AlV2C in P6_3/mmc, V_C–H complex, H coordinated by 6 V, vacancy formation energy included, H referenced to H2 gas and removed C to elemental C / PBEsol on rescaled r2SCAN geometries (remark: not checked against measurements) / solution energy without ZPE correction: 1.52 eV / impurity solution energy after r2SCAN zero-point correction: 1.56 eV